DFT results

We ran r2SCAN meta-GGA on Bi3La3Li6Te4O24 (I4_132, #214) and found that its magnetic moment is 0.00 μB per atom. We ran DFT-LDA on ZnMoW2V2Ti2 (P4mm, #99) and found that its magnetic moment is 0.00 μB per atom.